First-principles data

* orthorhombic ZrAg₂ (space group Cmcm): r2SCAN ⟨μ_spin(Zr)⟩ including induced moments 0.65 μB
* cubic BaMnGa₃ (space group Pm3̄m): r2SCAN ⟨μ_spin(Mn)⟩ including induced moments 1.71 μB
* rhombohedral NiMn₃O₈ (space group R3̄m): r²SCAN+U ⟨μ_spin(Mn)⟩ including induced moments 3 μB
* Bi5Ru2O12 (space group C2/m): r2SCAN ⟨μ_spin(Ru)⟩ including induced moments 2.25 μB
* rhombohedral RbCo₂CrCl₈ (space group R3̄): r²SCAN+U+rVV10 ⟨μ_spin(Co)⟩ including induced moments 3 μB, ⟨μ_spin(Cr)⟩ including induced moments 3 μB
* Na3CoF7 (space group Cm): r²SCAN+U ⟨μ_spin(Co)⟩ including induced moments 1 μB
* CuCrP2S6 (space group P21/c): r²SCAN+rVV10 ⟨μ_spin(Cr)⟩ including induced moments 3 μB
* spinel CoRh₂S₄: r2SCAN ⟨μ_spin(Co)⟩ including induced moments 2.68 μB
* spinel cadmium ferrite: r²SCAN+U ⟨μ_spin(Fe)⟩ including induced moments 5 μB
* monoclinic Sr₂InReO₆ (space group P2₁/c): r2SCAN ⟨μ_spin(Re)⟩ including induced moments 2 μB
* antiperovskite MgNi₃C: r2SCAN ⟨μ_spin(Ni)⟩ including induced moments 0.18 μB
* monoclinic sodium hexachlorotitanate(III) (space group P2₁/c): r²SCAN+U ⟨μ_spin(Ti)⟩ including induced moments 1 μB